{"formula": "Ca4LaO(BO3)3", "sg": "Cm", "case": "missing O atom, crystallographic site 2a located at 0.17, 0, 0.08", "xc": "r²SCAN with HSE06 band edges", "PL FWHM (300 K, electron capture, initial charge +2) [eV]": 0.64}
{"formula": "Dy(IO3)3", "sg": "P21/c", "case": "Mg on Dy's site", "xc": "r²SCAN with HSE06 band edges", "remark": "further charges may be stable", "PL FWHM (300 K, electron capture, initial charge 0) [eV]": 0.73}
{"formula": "Sr2P2S6", "sg": "P21/c", "case": "missing S atom, Wyck. 4e, frac. coords [0.36, 0.5, 0.26]", "xc": "r²SCAN with HSE06 band edges", "remark": "further charges may be stable", "PL FWHM (300 K, electron capture, initial charge +1) [eV]": 0.53}
{"formula": "Bi2MgO4", "sg": "C2/m", "case": "Bi vacancy", "xc": "r²SCAN with HSE06 band edges", "PL FWHM (300 K, electron capture, initial charge -2) [eV]": 0.62}
{"formula": "Li3P7", "sg": "P212121", "case": "As on P's site, site 4a at 0.03 0.93 0.23", "xc": "r²SCAN with HSE06 band edges", "remark": "further charges may be stable", "300 K emission peak width (FWHM) for capture of a VBM hole by the -2 charge state [eV]": 0.39}
{"formula": "SrSnO3", "sg": "Cmcm", "case": "Li substituting for Sr", "xc": "r²SCAN with HSE06 band edges", "remark": "further charges may be stable", "PL FWHM (300 K, electron capture, initial charge 0) [eV]": 0.61}
{"formula": "zinc-blende AlP", "sg": "F-43m", "case": "Al on P's site", "xc": "r²SCAN with HSE06 band edges", "remark": "further charges may be stable", "300 K emission peak width (FWHM) for capture of a VBM hole by the 0 charge state [eV]": 0.35}
{"formula": "AgZnVO4", "sg": "I-4", "case": "antisite Zn on the vanadium sublattice", "xc": "r²SCAN with HSE06 band edges", "remark": "further charges may be stable", "PL FWHM (300 K, electron capture, initial charge 0) [eV]": 0.41}
{"formula": "Ag2CdZn3Ga2S8", "sg": "P1", "case": "missing Ag atom, crystallographic site 1a located at 0, 0, 0", "xc": "r²SCAN with HSE06 band edges", "remark": "further charges may be stable", "PL FWHM (300 K, electron capture, initial charge 0) [eV]": 0.50}
{"formula": "Ca2SiB2O7", "sg": "P-421m", "case": "missing B atom", "xc": "r²SCAN with HSE06 band edges", "remark": "further charges may be stable", "300 K emission peak width (FWHM) for capture of a VBM hole by the -3 charge state [eV]": 0.73}
{"formula": "garnet-type Ca3In2Si3O12", "case": "antisite Ca on the In sublattice", "xc": "r²SCAN with HSE06 band edges", "PL FWHM (300 K, electron capture, initial charge 0) [eV]": 0.76}
{"formula": "CaGe2O5", "sg": "P-1", "case": "Al substituting for Ge, crystallographic site 1a located at 0, 0, 0", "xc": "r²SCAN with HSE06 band edges", "remark": "further charges may be stable", "PL FWHM (300 K, electron capture, initial charge 0) [eV]": 0.71}